First-principles data

Formula, Symmetry, Theory, Remark, ΔEf [eV atom⁻¹]
zinc lead telluride (Zn2Pb3Te5), I-4m2, r2SCAN+rVV10, doubtful: it includes the strain energy of another functional's geometry, -0.3